Relaxed structures from a DFT study of Mg on Ga's site at the Ga core of the 90° Shockley partial in GaSb (F-43m)

They can include metastable forms and reference structures, such as a clean host or a free molecule. Learned potentials proposed many of the starting structures, and made any amorphous part.

The defect in the dipole's cell (Ga287MgSb288, charge -1), relaxed in r2SCAN:
576
Lattice="21.2393 -21.3152 0.0118 23.7565 21.3152 -0.032 0 0 17.3492" pbc="T T T"
Sb 22.13 -18.213 0.035
Ga 24.599 -17.309 0.036
Sb 16.973 -14.652 0.025
Sb 24.484 -14.656 0.021
Ga 19.479 -13.76 0.026
Ga 26.943 -13.721 0.014
Sb 11.883 -11.119 0.029
Sb 19.444 -11.097 0.015
Sb 26.903 -11.087 0.003
Ga 14.404 -10.21 0.004
Ga 21.95 -10.208 0.01
Sb 21.98 -7.549 0.004
Ga 31.874 -6.782 0.013
Ga 16.984 -6.65 0.001
Ga 24.484 -6.652 -0.001
Ga 9.344 -6.612 0.028
Sb 31.918 -4.172 0.01
Sb 24.601 -3.995 -0.005
Sb 39.181 -4.038 0.029
Sb 9.29 -3.929 0.036
Ga 4.171 -3.108 0.036
Sb 19.961 -0.461 -0.008
Sb 41.316 -0.464 0.023
Sb 38.343 3.046 0.017
Sb 22.839 3.101 -0.013
Sb 8.268 3.159 0.008
Ga 33.077 3.844 0.031
Ga 25.374 4.003 -0.01
Ga 40.832 3.999 0.011
Sb 33.101 6.555 0.006
Sb 18.036 6.662 -0.014
Sb 25.501 6.664 -0.007
Ga 28.03 7.541 0
Ga 35.627 7.494 0.004
Ga 20.525 7.554 -0.014
Sb 20.566 10.207 -0.007
Sb 28.075 10.211 -0.001
Ga 15.613 11.079 0.01
Ga 23.057 11.104 -0.01
Ga 30.598 11.096 0.013
Sb 15.577 13.713 0.044
Sb 23.028 13.762 -0.008
Sb 30.587 13.776 0.004
Ga 18.039 14.634 0.001
Ga 25.523 14.652 -0.006
Sb 25.429 17.31 -0.005
Ga 20.394 18.197 0.001
Ga 34.365 -3.248 0.072
Sb 3.824 -0.449 0.136
Ga 1.269 0.449 0.06
Ga 38.771 0.382 0.125
Ga 8.765 0.525 0.138
Ga 11.886 0.735 1.978
Sb 30.631 -11.068 2.145
Ga 13.175 -6.598 2.121
Sb 13.25 -3.913 2.061
Sb 31.081 -0.494 2.127
Sb 16.13 -0.414 2.101
Ga 18.687 0.43 2.126
Ga 26.214 0.461 2.122
Sb 19.091 3.081 2.137
Sb 11.795 3.338 2.116
Ga 21.604 3.989 2.147
Ga 14.325 4.125 2.118
Ga 9.413 7.626 2.11
Sb 18.393 -18.205 2.197
Ga 20.876 -17.301 2.2
Sb 20.755 -14.648 2.189
Sb 28.192 -14.599 2.169
Ga 15.657 -13.808 2.193
Ga 23.242 -13.756 2.187
Sb 15.654 -11.119 2.181
Sb 23.199 -11.102 2.176
Ga 33.139 -10.265 2.159
Ga 10.623 -10.192 2.2
Ga 18.176 -10.218 2.185
Ga 25.684 -10.198 2.176
Sb 33.125 -7.649 2.159
Sb 10.637 -7.492 2.196
Sb 18.213 -7.546 2.184
Sb 25.708 -7.549 2.167
Ga 20.737 -6.661 2.175
Ga 28.199 -6.663 2.157
Ga 35.574 -6.7 2.219
Sb 5.488 -3.964 2.209
Sb 20.854 -3.999 2.174
Sb 28.295 -4.014 2.151
Ga 15.854 -3.054 2.158
Ga 23.38 -3.096 2.162
Ga 30.79 -3.146 2.152
Ga 8.003 -3.021 2.237
Ga 37.999 -3.036 2.19
Sb 37.337 -0.482 2.169
Sb 23.672 -0.444 2.16
Ga 42.546 0.457 2.162
Sb 34.329 2.956 2.235
Sb 4.609 3.104 2.193
Sb 26.623 3.102 2.151
Ga 36.96 3.839 2.185
Ga 29.208 3.954 2.154
Ga 7.031 4.083 2.167
Sb 21.745 6.649 2.153
Sb 29.293 6.63 2.162
Sb 36.892 6.55 2.168
Sb 14.331 6.747 2.165
Ga 31.848 7.47 2.187
Ga 16.834 7.56 2.158
Ga 24.252 7.555 2.157
Sb 16.847 10.197 2.17
Sb 24.305 10.217 2.16
Sb 31.871 10.173 2.176
Ga 19.326 11.096 2.16
Ga 26.814 11.111 2.163
Sb 19.289 13.744 2.162
Sb 26.801 13.778 2.165
Ga 21.767 14.64 2.16
Ga 29.313 14.68 2.173
Sb 21.663 17.29 2.157
Ga 24.134 18.189 2.159
Sb 23.814 20.849 2.173
Sb 35.572 -4.064 2.261
Ga 5.151 0.47 2.27
Sb 7.785 -0.343 2.45
Ga 33.683 0.341 2.386
Ga 38.821 0.399 4.145
Sb 12.645 -0.474 4.175
Ga 29.857 0.416 4.249
Sb 19.452 -11.106 4.346
Sb 26.908 -11.109 4.34
Ga 14.395 -10.188 4.344
Ga 21.955 -10.215 4.344
Ga 29.387 -10.23 4.321
Sb 21.988 -7.558 4.336
Sb 29.383 -7.603 4.323
Sb 14.416 -7.495 4.325
Ga 31.884 -6.828 4.319
Ga 24.488 -6.654 4.334
Sb 31.885 -4.218 4.301
Sb 24.603 -4 4.324
Sb 39.215 -4.036 4.327
Ga 12.029 -3.091 4.27
Ga 19.606 -3.089 4.336
Ga 27.108 -3.106 4.317
Sb 27.36 -0.455 4.309
Sb 41.36 -0.459 4.322
Sb 19.864 -0.432 4.347
Ga 1.283 0.455 4.345
Ga 22.433 0.454 4.328
Sb 30.436 3.036 4.343
Sb 15.421 3.112 4.294
Sb 22.834 3.1 4.314
Sb 38.356 3.051 4.335
Ga 17.921 3.988 4.315
Ga 25.372 4.001 4.312
Ga 40.845 3.999 4.325
Ga 10.611 4.212 4.344
Sb 18.029 6.642 4.325
Sb 25.503 6.666 4.321
Sb 10.639 6.817 4.29
Ga 20.521 7.539 4.322
Ga 28.033 7.549 4.32
Ga 35.63 7.482 4.339
Ga 13.133 7.624 4.336
Sb 13.128 10.241 4.335
Sb 20.56 10.192 4.323
Sb 28.084 10.223 4.328
Ga 15.621 11.082 4.336
Ga 23.05 11.094 4.329
Ga 30.611 11.117 4.333
Sb 15.595 13.712 4.345
Sb 23.019 13.75 4.329
Sb 30.617 13.808 4.336
Ga 18.055 14.636 4.33
Ga 25.512 14.64 4.331
Sb 25.406 17.297 4.329
Ga 20.425 18.199 4.328
Sb 22.135 -18.21 4.367
Ga 24.605 -17.304 4.374
Sb 16.982 -14.657 4.354
Sb 24.485 -14.655 4.356
Ga 19.486 -13.766 4.355
Ga 26.955 -13.752 4.354
Sb 11.882 -11.13 4.363
Ga 16.959 -6.631 4.353
Ga 9.381 -6.543 4.374
Sb 17.046 -3.961 4.358
Sb 9.384 -3.833 4.39
Ga 4.135 -3.118 4.364
Sb 3.806 -0.454 4.367
Ga 15.177 0.447 4.369
Sb 8.186 3.244 4.375
Ga 33.08 3.837 4.408
Sb 33.098 6.549 4.383
Ga 34.305 -3.279 4.458
Ga 8.807 0.69 4.771
Sb 33.867 -0.687 4.927
Ga 11.034 0.685 5.878
Sb 31.221 -0.645 6.243
Sb 37.783 -0.472 6.409
Sb 11.818 3.179 6.42
Sb 18.377 -18.21 6.533
Ga 20.866 -17.313 6.537
Sb 20.75 -14.657 6.527
Sb 28.182 -14.596 6.542
Ga 15.708 -13.762 6.521
Ga 23.239 -13.764 6.527
Sb 15.679 -11.091 6.507
Sb 23.197 -11.108 6.515
Sb 30.628 -11.06 6.498
Ga 10.623 -10.195 6.53
Ga 18.199 -10.213 6.513
Ga 25.683 -10.205 6.507
Ga 33.124 -10.225 6.513
Sb 18.235 -7.551 6.501
Sb 25.707 -7.557 6.501
Sb 33.121 -7.602 6.513
Sb 10.633 -7.497 6.539
Ga 35.612 -6.776 6.542
Ga 20.753 -6.658 6.5
Ga 28.199 -6.683 6.493
Ga 13.169 -6.591 6.515
Sb 5.429 -4.016 6.529
Sb 20.874 -4 6.486
Sb 28.274 -4.042 6.489
Sb 13.218 -3.899 6.519
Ga 30.771 -3.238 6.453
Ga 7.916 -3.063 6.543
Ga 23.399 -3.096 6.491
Ga 37.991 -3.138 6.491
Ga 15.811 -3.026 6.544
Sb 23.696 -0.444 6.476
Ga 26.213 0.476 6.479
Ga 42.576 0.458 6.479
Sb 4.585 3.114 6.543
Sb 19.113 3.09 6.492
Sb 26.605 3.116 6.487
Ga 14.304 4.041 6.479
Ga 21.627 3.99 6.487
Ga 29.171 3.988 6.478
Ga 37.063 3.964 6.513
Sb 36.957 6.636 6.506
Sb 14.331 6.682 6.483
Sb 21.75 6.651 6.493
Sb 29.277 6.655 6.496
Ga 16.821 7.55 6.491
Ga 24.258 7.544 6.493
Ga 31.822 7.516 6.515
Ga 9.408 7.629 6.479
Sb 16.845 10.191 6.5
Sb 24.3 10.204 6.497
Sb 31.86 10.201 6.509
Ga 19.33 11.08 6.491
Ga 26.808 11.086 6.499
Sb 19.301 13.725 6.484
Sb 26.778 13.749 6.5
Ga 21.773 14.644 6.499
Ga 29.283 14.637 6.501
Sb 21.678 17.297 6.496
Ga 24.148 18.201 6.505
Sb 23.873 20.869 6.511
Sb 35.589 -4.152 6.574
Ga 18.658 0.449 6.561
Ga 4.859 0.453 6.596
Sb 34.539 3.032 6.589
Ga 7.018 4.085 6.565
Sb 7.334 -0.443 6.653
Sb 16.052 -0.359 6.718
Ga 35.32 0.46 6.815
Sb 11.034 -0.428 8.315
Ga 30.119 0.439 8.524
Sb 39.224 -4.085 8.644
Ga 11.712 -3.028 8.583
Sb 20.017 -0.463 8.643
Sb 27.528 -0.447 8.575
Ga 38.918 0.41 8.602
Sb 30.472 3.082 8.621
Ga 10.676 4.118 8.6
Sb 10.644 6.742 8.624
Ga 13.131 7.582 8.648
Sb 22.123 -18.211 8.715
Ga 24.588 -17.302 8.715
Sb 16.98 -14.653 8.698
Sb 24.488 -14.646 8.7
Ga 19.489 -13.767 8.697
Ga 26.947 -13.702 8.695
Sb 11.884 -11.116 8.702
Sb 19.454 -11.106 8.684
Sb 26.921 -11.062 8.682
Ga 14.408 -10.216 8.68
Ga 21.957 -10.208 8.682
Ga 29.405 -10.17 8.662
Sb 14.451 -7.537 8.657
Sb 21.992 -7.548 8.672
Sb 29.43 -7.532 8.667
Ga 16.988 -6.664 8.669
Ga 31.928 -6.678 8.674
Ga 9.303 -6.64 8.706
Ga 24.496 -6.647 8.67
Sb 9.214 -3.973 8.717
Sb 17.11 -4.002 8.653
Sb 24.619 -3.987 8.661
Sb 31.977 -4.033 8.669
Ga 4.154 -3.115 8.717
Ga 19.659 -3.111 8.662
Ga 27.131 -3.088 8.656
Sb 41.424 -0.463 8.668
Ga 22.532 0.458 8.651
Sb 38.36 3.045 8.686
Sb 8.267 3.115 8.687
Sb 22.851 3.107 8.661
Sb 15.518 3.244 8.672
Ga 33.086 3.896 8.693
Ga 25.383 4.004 8.664
Ga 40.853 4.001 8.682
Ga 17.997 4.069 8.66
Sb 33.099 6.59 8.674
Sb 18.065 6.702 8.663
Sb 25.499 6.663 8.668
Ga 28.028 7.531 8.674
Ga 35.633 7.501 8.669
Ga 20.551 7.577 8.663
Sb 13.128 10.206 8.651
Sb 20.574 10.223 8.667
Sb 28.064 10.198 8.675
Ga 15.62 11.057 8.676
Ga 23.065 11.109 8.667
Ga 30.583 11.079 8.683
Sb 15.598 13.686 8.7
Sb 23.028 13.762 8.67
Sb 30.557 13.751 8.678
Ga 18.067 14.593 8.653
Ga 25.521 14.649 8.673
Sb 25.419 17.305 8.677
Ga 20.425 18.186 8.666
Ga 34.488 -3.261 8.792
Sb 3.801 -0.456 8.821
Ga 8.569 0.434 8.808
Ga 1.271 0.45 8.758
Ga 14.924 0.686 8.97
Sb 35.023 -0.681 9.237
Ga 12.664 0.684 10.042
Sb 37.602 -0.649 10.637
Sb 13.24 -3.869 10.696
Sb 11.885 3.176 10.721
Sb 28.188 -14.611 10.843
Sb 30.623 -11.068 10.82
Ga 33.123 -10.252 10.821
Sb 18.228 -7.566 10.842
Sb 33.113 -7.633 10.829
Sb 25.719 -7.535 10.841
Ga 20.75 -6.666 10.843
Ga 13.179 -6.563 10.783
Ga 28.211 -6.642 10.833
Sb 20.883 -4.003 10.837
Sb 28.314 -3.991 10.832
Ga 38.021 -3.258 10.833
Ga 15.872 -3.058 10.797
Ga 23.409 -3.091 10.831
Ga 30.819 -3.133 10.848
Sb 31.086 -0.476 10.788
Sb 16.428 -0.44 10.81
Sb 23.76 -0.444 10.811
Ga 18.912 0.453 10.834
Ga 26.323 0.455 10.788
Sb 19.149 3.11 10.829
Sb 26.642 3.105 10.824
Ga 36.937 3.839 10.839
Ga 29.223 3.943 10.839
Ga 21.647 4.009 10.834
Ga 7.023 4.064 10.815
Ga 14.299 4.164 10.81
Sb 29.301 6.625 10.835
Sb 36.888 6.552 10.836
Sb 21.762 6.666 10.834
Sb 14.358 6.772 10.832
Ga 9.405 7.624 10.778
Ga 16.854 7.578 10.837
Ga 24.265 7.561 10.838
Sb 16.861 10.206 10.845
Sb 24.306 10.22 10.84
Sb 31.871 10.188 10.848
Ga 19.337 11.104 10.84
Ga 26.814 11.107 10.843
Sb 19.296 13.748 10.843
Sb 26.792 13.771 10.846
Ga 21.773 14.642 10.841
Sb 21.665 17.292 10.841
Ga 24.136 18.193 10.846
Sb 18.395 -18.203 10.878
Ga 20.88 -17.301 10.884
Sb 20.756 -14.647 10.869
Ga 15.659 -13.814 10.865
Ga 23.243 -13.752 10.865
Sb 15.657 -11.125 10.856
Sb 23.204 -11.096 10.852
Ga 10.627 -10.18 10.873
Ga 18.183 -10.234 10.851
Ga 25.689 -10.186 10.851
Sb 10.642 -7.48 10.863
Ga 35.603 -6.824 10.907
Sb 5.464 -3.982 10.892
Ga 7.967 -3.039 10.931
Ga 42.546 0.462 10.862
Sb 34.285 3.012 10.914
Sb 4.595 3.1 10.87
Ga 31.846 7.491 10.863
Ga 29.301 14.666 10.853
Sb 23.82 20.854 10.883
Sb 35.59 -4.208 10.967
Ga 5.085 0.459 10.976
Sb 7.666 -0.375 11.139
Ga 33.567 0.436 11.105
Sb 12.725 -0.383 12.55
Ga 12.092 -2.976 12.919
Sb 15.443 3.099 12.943
Ga 10.663 4.152 12.896
Sb 10.653 6.772 12.924
Ga 24.606 -17.304 13.05
Sb 16.971 -14.666 13.032
Sb 24.484 -14.653 13.035
Ga 19.479 -13.771 13.032
Ga 26.955 -13.75 13.022
Sb 11.886 -11.121 13.034
Sb 19.449 -11.109 13.023
Sb 26.909 -11.104 13.014
Ga 14.397 -10.177 13.012
Ga 21.953 -10.215 13.019
Ga 29.387 -10.219 12.995
Sb 21.991 -7.555 13.011
Sb 29.386 -7.588 13.001
Sb 14.421 -7.483 12.983
Ga 31.885 -6.8 12.999
Ga 16.975 -6.652 13.001
Ga 24.491 -6.646 13.008
Ga 9.399 -6.519 13.042
Sb 31.908 -4.185 13.001
Sb 39.212 -4.054 13.046
Sb 17.082 -3.993 12.984
Sb 24.617 -3.991 13.002
Sb 9.434 -3.804 13.045
Ga 19.64 -3.1 12.998
Ga 27.124 -3.087 13.003
Sb 20.017 -0.452 13.035
Sb 41.25 -0.465 12.961
Sb 27.441 -0.443 13.008
Ga 15.233 0.411 12.966
Ga 29.992 0.384 13.045
Ga 38.665 0.43 12.952
Ga 22.549 0.454 12.999
Sb 30.449 3.039 13.036
Sb 22.862 3.107 12.999
Sb 38.316 3.081 13.005
Sb 8.212 3.234 13.017
Ga 17.925 3.993 12.992
Ga 25.396 4.002 12.997
Ga 40.838 3.987 13.002
Sb 18.039 6.648 13.002
Sb 25.516 6.667 12.999
Ga 20.527 7.548 13.003
Ga 28.046 7.548 13
Ga 35.632 7.492 13.014
Ga 13.126 7.639 12.982
Sb 20.561 10.202 13.008
Sb 28.093 10.224 13.004
Sb 13.119 10.251 12.994
Ga 15.626 11.049 13.022
Ga 23.052 11.099 13.01
Ga 30.619 11.127 13.013
Sb 23.018 13.756 13.014
Sb 30.631 13.819 13.011
Ga 18.055 14.617 13.02
Ga 25.511 14.643 13.013
Sb 25.404 17.3 13.017
Ga 20.413 18.2 13.006
Sb 22.136 -18.21 13.054
Ga 34.349 -3.271 13.11
Ga 4.137 -3.119 13.054
Sb 3.811 -0.455 13.107
Ga 1.276 0.453 13.074
Ga 33.06 3.892 13.102
Sb 33.094 6.586 13.06
Sb 15.605 13.669 13.054
Ga 8.791 0.668 13.384
Sb 33.935 -0.68 13.463
Ga 11.121 0.78 14.282
Sb 11.841 3.232 15.049
Sb 31.331 -0.645 15.112
Ga 14.334 4.086 15.113
Sb 14.331 6.716 15.127
Ga 9.425 7.605 15.114
Sb 18.361 -18.211 15.214
Ga 20.857 -17.316 15.215
Sb 20.74 -14.658 15.206
Sb 28.192 -14.595 15.206
Ga 15.705 -13.755 15.199
Ga 23.232 -13.765 15.202
Sb 15.677 -11.083 15.179
Sb 23.191 -11.108 15.191
Sb 30.63 -11.081 15.158
Ga 10.63 -10.186 15.206
Ga 18.196 -10.204 15.189
Ga 25.678 -10.204 15.179
Ga 33.121 -10.236 15.18
Sb 25.702 -7.554 15.178
Sb 33.104 -7.62 15.188
Sb 10.651 -7.484 15.204
Sb 18.229 -7.542 15.176
Ga 35.592 -6.785 15.223
Ga 20.751 -6.659 15.177
Ga 28.194 -6.671 15.171
Ga 13.183 -6.567 15.172
Sb 5.465 -4.001 15.206
Sb 20.873 -4.002 15.169
Sb 28.28 -4.026 15.175
Sb 13.258 -3.874 15.158
Ga 30.786 -3.233 15.177
Ga 37.949 -3.16 15.204
Ga 7.973 -3.074 15.206
Ga 15.871 -3.061 15.158
Ga 23.399 -3.097 15.169
Sb 37.705 -0.499 15.208
Sb 16.183 -0.431 15.228
Sb 23.716 -0.448 15.178
Ga 18.73 0.434 15.186
Ga 42.46 0.445 15.173
Ga 26.229 0.469 15.166
Sb 34.526 3.046 15.237
Sb 4.609 3.115 15.212
Sb 19.105 3.086 15.169
Sb 26.617 3.112 15.174
Ga 21.619 3.988 15.165
Ga 29.184 3.984 15.178
Ga 37.038 3.979 15.209
Ga 7.039 4.09 15.198
Sb 36.954 6.647 15.184
Sb 21.753 6.65 15.169
Sb 29.284 6.653 15.178
Ga 24.262 7.546 15.169
Ga 31.826 7.522 15.209
Ga 16.826 7.556 15.168
Sb 16.848 10.193 15.193
Sb 24.306 10.207 15.173
Sb 31.867 10.209 15.19
Ga 19.327 11.094 15.177
Ga 26.816 11.093 15.174
Sb 19.29 13.741 15.189
Sb 26.793 13.758 15.175
Ga 29.303 14.65 15.176
Ga 21.763 14.654 15.179
Sb 21.66 17.309 15.184
Ga 24.134 18.206 15.184
Sb 23.795 20.866 15.193
Sb 35.55 -4.166 15.259
Ga 4.956 0.465 15.305
Sb 7.478 -0.439 15.378
Ga 35.267 0.472 15.39
Sb 11.531 -0.337 16.935
Ga 30.027 0.396 17.231
Ga 10.667 4.154 17.225
Ga 29.388 -10.221 17.327
Sb 29.384 -7.593 17.338
Sb 14.447 -7.529 17.325
Sb 17.091 -3.99 17.339
Ga 19.641 -3.111 17.34
Ga 27.106 -3.086 17.338
Ga 11.824 -3.016 17.284
Sb 33.921 -0.67 17.308
Sb 27.451 -0.444 17.306
Mg 14.568 0.51 17.278
Ga 22.485 0.454 17.334
Sb 30.455 3.046 17.32
Sb 15.42 3.162 17.304
Ga 17.903 4.018 17.325
Sb 10.653 6.77 17.289
Ga 13.147 7.585 17.312
Sb 13.13 10.208 17.324
